At the r2SCAN-L level, orthorhombic PtNiSi₂ (Pmc2₁) (keeping the CoNiSi₂ lattice) shows a near-Fermi-level density of states (DOS, window half-width ≈ 0.2 eV) of 0.238 states/eV per atom.
At the rev-vdW-DF2 level, tetragonal FeAu₂Rh (I4̄m2) (at p = 4 GPa) shows a near-Fermi-level density of states (DOS, window half-width ≈ 0.2 eV) of 0.672 states/eV per atom, an avg. Fermi velocity vF of 3.794 10⁵ m/s, a DOS spin polarization near EF of -38.69 % and a largest local magnetic moment (spin contribution) of 3.071 μ_B.
According to HSE06 hybrid DFT, Zr₂CS MAX phase has a near-Fermi-level density of states (DOS, window half-width ≈ 0.2 eV) of 0.182 states/eV per atom.
At the HSEsol level, tetragonal BaNi₂Ga₂ (I4/mmm) shows a near-Fermi-level density of states (DOS, window half-width ≈ 0.2 eV) of 0.481 states/eV per atom.
According to DFT (PBEsol), orthorhombic Nb₄Ni (Fmmm) (at p = 8 GPa) has a near-Fermi-level density of states (DOS, window half-width ≈ 0.2 eV) of 0.923 states/eV per atom.
According to r2SCAN meta-GGA, orthorhombic Lu₂MnCo₂ (Immm) has a near-Fermi-level density of states (DOS, window half-width ≈ 0.2 eV) of 0.740 states/eV per atom, a DOS spin polarization near EF of -25.21 % and a largest local magnetic moment (spin contribution) of 3.610 μ_B.
At the WC level, cubic ZrNiCuAl (F4̄3m) shows a near-Fermi-level density of states (DOS, window half-width ≈ 0.2 eV) of 0.441 states/eV per atom and an avg. Fermi velocity vF of 3.715 10⁵ m/s.
At the DFT (PBEsol) level, tetragonal LaPdGaN (P4/nmm) shows a near-Fermi-level density of states (DOS, window half-width ≈ 0.2 eV) of 0.320 states/eV per atom, a Hill-averaged shear modulus GH of 50.80 GPa, a Young's modulus (Voigt–Reuss–Hill average) of 134.2 GPa, a single-crystal elastic constant C11 of 154.9 GPa, a single-crystal elastic constant C12 of 111.0 GPa and a single-crystal elastic constant C13 of 93.49 GPa.
According to DFT-LDA, tetragonal BaCaPt₂N₂ (P4̄m2) has a near-Fermi-level density of states (DOS, window half-width ≈ 0.2 eV) of 0.280 states/eV per atom.
According to optB88-vdW, rhombohedral LaPd₂Al (R3̄m) has a near-Fermi-level density of states (DOS, window half-width ≈ 0.2 eV) of 0.566 states/eV per atom and an avg. Fermi velocity vF of 5.350 10⁵ m/s.
At the r2SCAN meta-GGA level, tetragonal Zr₂TiNbGe₂ (P4̄m2) shows a near-Fermi-level density of states (DOS, window half-width ≈ 0.2 eV) of 0.555 states/eV per atom, a ħω_p (directional average) of 3.498 eV, an unscreened plasma energy in the basal plane of 3.817 eV, an intraband plasma frequency ωp (E ∥ c) of 2.751 eV, an orientationally averaged ρλ figure of merit of 16.45 10⁻¹⁶ Ω m² and a product of resistivity and electron mean free path in the ab plane of 14.25 10⁻¹⁶ Ω m².
According to rev-vdW-DF2, CuCdSn2Sb4 (I-4) has a near-Fermi-level density of states (DOS, window half-width ≈ 0.2 eV) of 0.428 states/eV per atom.